Computed values

We ran PBEsol+D3(BJ) on AsAlO3 (R3m) (at 1.5 GPa) and found that its calculated band-gap energy is 3.56 eV.
We ran PET-OMAD-S (machine-learned potential) on In3AsSb2 (P3m1) and found that its cell volume per atom is 32.4 Å³/atom.
We ran AM05 on SnTiPb₂O₆ (Fm3̄m) and found that its cell volume per atom is 13.0 Å³/atom.
We ran GW (G₀W₀@PBE) on BAl₃N₂P₂ (Pm) and found that its calculated direct gap E_g,dir is 1.643 eV.
When SnSi₇Ge₈ (P4̄m2) (+1.5% shear strain between [001] and [100]) is calculated with GFN1-xTB (tight binding), the strain-induced change in total energy is 0.702 meV atom⁻¹ and the σ_shear is 0.637 GPa.
When rock-salt CaS (Fm3̄m) (+2.4% biaxial strain in the (111) plane) is calculated with AM05, the strain-induced change in total energy is 8.596 meV atom⁻¹ and the mean in-plane stress (negative in compression) is 2.552 GPa.
When Os2AuZn4Ga (R-3m) is calculated with PET-OMAD-S (machine-learned potential), the elastic stiffness coefficient c11 is 244.5 GPa, the elastic stiffness coefficient c12 is 153.1 GPa, the elastic stiffness coefficient c13 is 108.6 GPa, the elastic stiffness coefficient c33 is 290.0 GPa and the elastic stiffness coefficient c44 is -19.66 GPa.
We ran MACE-MPA-0 (machine-learned potential) on CrTiZrN₃ (P3m1) (remark: not the ground state; without LO-TO splitting) and found that its top zone-centre optical mode is 483 1/cm.
We ran PBEsol on an ultrathin sheet of Bi₄S₃Te₃ (+1.6% biaxial strain in its plane) and found that its calculated direct gap E_g,dir is 0.682 eV.
We ran PBE on Ni₄Si₃Ge (Pm) (-2.25% biaxial strain in the (001) plane) and found that its calculated band-gap energy is 0.00 eV.
We ran MS2 on SnSiO4 (C2) (+3% uniaxial strain along [001], other dimensions held) and found that its calculated band-gap energy is 3.30 eV.
When ZrSiC₂ (P3m1) is calculated with RPBE, the conduction-band effective mass is 0.92 m_e.